Computed values

In the lab, unstrained ZnO (P63mc) shows a band gap of 3.3 eV (298 K). rock-salt zinc oxide (Fm-3m) (uniaxially strained by +1.5% along [001]) was studied in DD-RSH-CAM, where its computed Eg equals 3.62 eV.
PdAgN2 (P63/mmc) was studied in PBEsol, where its E_f equals 0.92 eV/atom.
Within PBEsol, Ca4Cd (I4/m) is found to have a wavenumber of the lowest-lying optical phonon at the Brillouin zone centre (negative if imaginary) of 84.03 cm-1.
Mg6TeS5 (Cm) was studied in HSE06+D3(BJ), where its computed Eg equals 3.38 eV.